DFT results

DFT (PBEsol) predicts that Ag<sub>2</sub>GeHgSe<sub>2</sub>Te<sub>2</sub> (space group Fmm2) (under uniaxial strain of +1.5% in the [100] direction) has a strain-induced change in total energy of 0.636 meV atom⁻¹ and a uniaxial stress σ (positive in tension) of 0.474 GPa.
HSE06 hybrid DFT gives Br<sub>4</sub>InK<sub>2</sub>Na (space group P2/m) a calculated lowest direct band-gap energy E<sub>dir</sub> of 3.858 eV.
r2SCAN meta-GGA gives Sc5BN6 (space group P2/m) (remark: without LO-TO splitting) a top zone-centre optical mode of 723 1/cm.
DFT (PBEsol) gives Mg<sub>2</sub>N<sub>2</sub>Sr (space group P-3m1) (under uniaxial strain of +1.5% in the [1-100] direction) a strain-induced change in total energy of 1.518 meV atom⁻¹ and a uniaxial stress σ (positive in tension) of 2.452 GPa.
MACE-MPA-0 (machine-learned potential) gives C<sub>4</sub>NbTi<sub>3</sub> (space group Pmmm) a bulk modulus of 283 GPa.
HSE06 hybrid DFT predicts that Y2In2AlN5 (space group R-3m) (+3% shear strain between [0001] and [11-20]) has a calculated band gap of 2.42 eV.
HSE06 hybrid DFT gives MgSc2Ti (space group P4/mmm) a calculated band gap of 0.00 eV.
HISS gives Al<sub>2</sub>LaSc (space group Fm-3m) (at the lattice parameters of LaScZn<sub>2</sub>) a calculated band gap of 0.00 eV.
HSE06 hybrid DFT predicts that B<sub>6</sub>V<sub>2</sub>Zr (space group P6/mmm) (remark: doubtful: it includes the strain energy of another functional's geometry) has an E<sub>form</sub> of -0.81 eV per atom.
DFT (PBEsol) predicts that K<sub>2</sub>Mg<sub>2</sub>O<sub>7</sub>Si<sub>2</sub> (space group P-31m) has a volume per atom of 11.3 Å3/atom.
HSE06+D3(BJ) gives AsN (space group C2/m) a volume per atom of 22.5 Å3/atom.
PBEsol+DMFT gives CoZr<sub>2</sub> (space group I4/mmm) (at the lattice parameters of Ti<sub>2</sub>Co) a maximum dynamically screened moment of a d shell in the paramagnetic state of 0.233 Bohr magnetons, a largest unscreened (instantaneous) d-shell local moment of 1.419 Bohr magnetons and a quasiparticle mass enhancement of 1.218.
HSE06+D3(BJ) gives PdPtS<sub>8</sub>Sn<sub>2</sub> (space group P-1) a volume per atom of 19.6 Å3/atom.
r2SCAN meta-GGA predicts that Ga<sub>2</sub>PZr<sub>6</sub> (space group P-62m) has a volume per atom of 20.0 Å3/atom.
DFT (PBEsol) gives F<sub>6</sub>PtRb<sub>2</sub> (space group Fm-3m) (remark: without LO-TO splitting) a top zone-centre optical mode of 580 1/cm.
r²SCAN+D3(BJ)-ATM gives Rb<sub>2</sub>SnTe<sub>4</sub>Zn (space group I-42m) a static ε<sub>r</sub> of 9.8.